First-principles data

SCAN+rVV10 predicts that the (001) surface of monoclinic Zn$_{2}$ZrF$_{8}$ [C2/m, #12] (12.8 Å film) has a calculated min. direct gap of 5.357 eV.
DFT (r2SCAN) predicts that the (100) surface of tetragonal CuO [I4/m, #87] (3.4 Å film) has an electron work function of 4.92 eV. As measured, CuO (C2/c) has a work function of 5.34 eV (photoelectric threshold of semiconductor, surface possibly not fully clean).
DFT-PBEsol predicts that the (0001) surface of hexagonal LaH3O3 [P63/m] (5.7 Å film) has a surface energy γ of 0.65 J m-2.
vdW-DF-C09 predicts that the (101) surface of tetragonal IrNiSn$_{4}$ [P4/mmm, #123] (10.9 Å film) (remark: doubtful: it includes the strain energy of another functional's geometry) has a surface energy γ of 0.95 J m-2.
hybrid DFT (HSE06) predicts that triclinic V$_{9}$Te$_{5}$Se$_{3}$ [P1, #1] (remark: doubtful: the cells may differ in a second way, such as a distortion that only some of them made, so their differences needn't come from the stated change) has a density of states within about 0.4 eV of the Fermi energy of 0.394 states/eV per atom.
r2SCAN+SOC gives a Sb$_{Ta}$ center (next to 6 N) in orthorhombic Ta$_{2}$Nb$_{4}$CN$_{5}$ [Pmm2, #25] (1 in 8) a density of states within about 0.4 eV of the Fermi energy of 0.284 states/eV per atom.
optPBE-vdW predicts that the (100) surface of tetragonal Lu$_{2}$Ni$_{2}$In [P4/mbm, #127] (3.6 Å film) (remark: doubtful: it includes the strain energy of another functional's geometry) has a surface energy γ of 1.36 J m-2.
hybrid DFT (HSE06) gives the (110) surface of tetragonal TiTaNiAu [P4mm, #99] (9.0 Å film) an electron work function of 4.62 eV.
PET-OMat-S (machine-learned potential) gives a Va$_{Cr}$ (q = 0) center in cubic CrCu$_{7}$ [Fm$\bar{3}$m, #225] (32-atom cell, Cu-rich) an energy of formation of 1.10 eV.
DFT (r2SCAN) predicts that the (110) surface of monoclinic In$_{3}$Se$_{2}$S$_{2}$ [C2/m, #12] (3.7 Å film) has an electron work function of 5.34 eV.
HSEsol predicts that tetragonal ScMnFe$_{2}$C [P4/mmm, #123] has a density of states within about 0.4 eV of the Fermi energy of 0.359 states/eV per atom, a spin polarisation in the vicinity of the Fermi level of -15.73 % and a largest local spin magnetic moment μ$_{spin}$ of 3.107 Bohr magnetons.
DFT (r2SCAN) gives a Ga$_{Mg}$ center in tetragonal Mg$_{2}$ZrO$_{4}$ [I4$_{1}$/amd, #141] (1 in 8) a substitution energy of 4.74 eV.